{"formula": "SiS2", "sg": "P21/c", "case": "Zn substituting for Si, 1 in 12", "xc": "mTASK", "total spin magnetic moment of the cell [Bohr magnetons]": 2, "largest single-site spin moment (m_max) [Bohr magnetons]": 0.325}
{"formula": "CsCl-type NpAs", "sg": "Pm-3m", "xc": "LDA+SOC", "DOS within ~0.4 eV of EF [states/eV per atom]": 2.467, "largest single-site spin moment (m_max) [Bohr magnetons]": 3.213, "largest absolute orbital contribution to an atom's magnetic moment [Bohr magnetons]": 2.613, "experimental value": "NpAs (NaCl type, Fm-3m): ordered moment = 2.5 μB (for Np)"}
{"formula": "Ta4B3Sn", "sg": "P6_3/mmc, hexagonal", "case": "neutral vacancy on the boron sublattice (site 2 of 2), cell size N_atoms = 48", "xc": "HSE06", "DOS within ~0.4 eV of EF [states/eV per atom]": 0.234}
{"formula": "YGaI4", "sg": "C2/m", "xc": "r²SCAN+rVV10", "lattice parameter along the a axis [Å]": 15.62, "unit-cell parameter b [Å]": 4.401, "unit-cell edge length c [Å]": 7.963, "mass per unit volume [g/cm³]": 4.622, "mean NN distance [Å]": 3.043, "β (conventional cell) [°]": 119.0}
{"formula": "calcium copper oxide Ca2Cu3O5", "sg": "Cmmm, orthorhombic", "case": "(100)-oriented surface, 5.8 Å thick", "xc": "r2SCAN", "vacuum work function [eV]": 4.2}
{"formula": "CrGaSe3", "sg": "P21/m", "xc": "rVV10", "formation energy per atom [eV per atom]": -0.5}
{"formula": "CdSbO2Cl", "sg": "P2_1/m, monoclinic", "case": "(010)-oriented surface, 12.0 Å thick", "xc": "vdW-DF3-opt1", "calculated bandgap energy [eV]": 2.4}
{"formula": "intermetallic WRh3", "sg": "I4/mmm, tetragonal", "xc": "r2SCAN", "DOS within ~0.2 eV of EF [states/eV per atom]": 0.684}
{"formula": "tantalum silicide Ta5Si3", "sg": "Fmmm, orthorhombic", "case": "gold substitutional on tantalum (site 1 of 3), 1/20 substitution", "xc": "HSE06", "DOS within ~0.4 eV of EF [states/eV per atom]": 0.318}
{"formula": "Co4CuSe8", "sg": "F-43m", "xc": "PBEsol+DMFT", "largest long-lived d-shell local moment in the paramagnetic state [Bohr magnetons]": 0.104, "instantaneous d-shell moment (maximum over sites) [Bohr magnetons]": 1.357, "quasi-particle mass in units of the bare band mass": 1.154}
{"formula": "intermetallic MgAg3", "sg": "C2/m, monoclinic", "case": "neutral vacancy on the silver sublattice (site 1 of 3), cell size N_atoms = 32", "xc": "r²SCAN+SOC", "DOS within ~0.4 eV of EF [states/eV per atom]": 0.256}
{"formula": "KMnCl3", "sg": "P-1", "case": "neutral Cl vacancy (site 1 of 3), 30-atom cell", "xc": "r2SCAN", "remark": "doubtful: the run may have ended in a false, metastable or unconverged electronic or spin state", "calculated widest band gap in the vicinity of the Fermi level [eV]": 2.031, "calculated E_gap (HOMO-LUMO) [eV]": 0.628}
{"formula": "intermetallic PdAuAgCu", "sg": "P4mm, tetragonal", "case": "(110)-oriented surface, 8.1 Å thick", "xc": "r2SCAN", "surface energy [J m⁻²]": 1.3}
{"formula": "hafnium tantalum germanide Hf3Ta2Ge3", "sg": "P6_3/mcm, hexagonal", "case": "neutral neon at an interstitial site, 32-atom simulation cell, with respect to the elemental phases", "xc": "r²SCAN+D3(BJ)-ATM", "formation energy [eV]": 4.2}
{"formula": "SrGe2As2", "sg": "R-3m, rhombohedral", "case": "2D sheet, 1-layer", "xc": "rev-vdW-DF2", "EA [eV]": 3.9}
{"formula": "WPt6Zn", "sg": "P4/mmm", "case": "neutral Pt-on-Zn antisite, 32-atom cell, from the pure elements", "xc": "r²SCAN+SOC", "formation energy [eV]": 1.7}
{"formula": "ScOBr", "case": "sheet", "xc": "HSE06", "lattice parameter along the a axis [Å]": 3.552, "unit-cell parameter b [Å]": 3.949, "thickness between the outermost atoms [Å]": 5.797}
{"formula": "inverse Heusler Mn2CoAl", "sg": "F-43m", "xc": "PBEsol+DMFT", "largest long-lived d-shell local moment in the paramagnetic state [Bohr magnetons]": 2.376, "instantaneous d-shell moment (maximum over sites) [Bohr magnetons]": 2.845}
{"formula": "manganese copper sulfide MnCu4S5", "sg": "I-4, tetragonal", "case": "(100)-oriented surface, 4.0 Å thick", "xc": "HSE06", "calculated bandgap energy [eV]": 0.0}
{"formula": "intermetallic Ni5Al", "sg": "P-62m, hexagonal", "xc": "PBEsol", "lowest optical phonon frequency at Γ (imaginary shown as negative) [cm⁻¹]": 153.6}
{"formula": "AlTaO4", "sg": "P2/c", "xc": "MACE-MPA-0 (machine-learned potential)", "incompressibility [GPa]": 197}
{"formula": "InSbS", "sg": "C2/m, monoclinic", "case": "2D sheet, 4L", "xc": "HSEsol", "calculated bandgap energy [eV]": 1.6}
{"formula": "barium gallium antimonide Ba5Ga2Sb", "sg": "Fmmm, orthorhombic", "xc": "SOGGA", "DOS within ~0.4 eV of EF [states/eV per atom]": 0.967}
{"formula": "Sc6Zr2Ag", "sg": "P-62m", "xc": "BEEF-vdW", "DOS within ~0.2 eV of EF [states/eV per atom]": 1.242}
{"formula": "In3N2P", "sg": "Imm2, orthorhombic", "case": "(100)-oriented surface, 3.7 Å thick", "xc": "HISS", "calculated bandgap energy [eV]": 2.7}
{"formula": "lithium barium bismuth antimonide Li8Ba2BiSb3", "sg": "Pm, monoclinic", "xc": "PBEsol", "average volume per atom [A^3/atom]": 24}
{"formula": "intermetallic Pt4Pd5In4", "sg": "P-1, triclinic", "case": "neutral vacancy on the platinum sublattice (site 1 of 2), cell size N_atoms = 26", "xc": "PBEsol", "DOS within ~0.4 eV of EF [states/eV per atom]": 0.444}
{"formula": "Cd2Zn4S3Te3", "sg": "P3m1", "case": "neutral Te vacancy (site 3 of 3), 48-atom cell", "xc": "r2SCAN", "calculated widest band gap in the vicinity of the Fermi level [eV]": 0.433, "calculated E_gap (HOMO-LUMO) [eV]": 0.433}
{"formula": "ordered Cs0.2Rb0.8F", "sg": "C2/m, monoclinic", "case": "(010)-oriented surface, 6.0 Å thick", "xc": "HSE06", "calculated smallest direct gap [eV]": 5.590}
{"formula": "tantalum titanium carbide TaTi3C4", "sg": "Pm-3m, cubic", "case": "neutral vacancy on the tantalum sublattice, cell size N_atoms = 32", "xc": "r2SCAN", "average nearest-neighbor outward relaxation at the defect site [Å]": 0.051, "largest atomic shift in the host crystal [Å]": 0.051}
{"formula": "cesium telluride Cs2Te3", "sg": "Cmc2_1, orthorhombic", "case": "(110)-oriented surface, 20.6 Å thick", "xc": "PBEsol", "calculated smallest direct gap [eV]": 0.636}
{"formula": "Y2HfIr3", "sg": "P4/mmm", "case": "Ag substituting for Ir (12-fold site), 1 in 27", "xc": "HSE06", "ΔE_sub [eV]": 1.3}